Calculated properties

compound & system & functional & remark & log10(kf/s⁻¹) at 200 °C & log10(kf/s⁻¹) at 300 °C & log10(kf/s⁻¹) at 400 °C \\
\hline
MoO2I2(a) → MoO2I(a) + I(a) on the Mo(110) surface with a preadsorbed carbon density of 8.9 atoms/nm² & simulation cell of 1.12 nm² in the surface plane & harmonic transition-state theory on optB88-vdW//rev-vdW-DF2 & the same calculation in rev-vdW-DF2 missed its lab check on clean surfaces' barriers; the surface itself rearranges; the layer rearranges into a higher form than its reference, and a lower one may exist; it may split as it lands; the layer has a lower arrangement that the search missed; may include a further rebuilding of the surface & 10.9 & 11.2 & 11.3 \\